DFT results

Task: estimate the B3LYP result for zinc-blende AlP (space group F-43m) (remark: without LO-TO splitting).
Answer: top optical phonon 432 cm⁻¹
When it is measured, the zone-centre TO phonon is 54.62 meV (zincblende, 300 K).